Simulation summary

Within vdW-DF2, SiH2 adsorbed on Ru(0001), with a quarter layer of O in hcp hollows (2×2) (coverage 0.99 per nm², intact) (remark: a bond of the surface opens) is found to have a shortest bond length between an Si atom of the adsorbate and an O atom of the surface of 1.64 angstrom.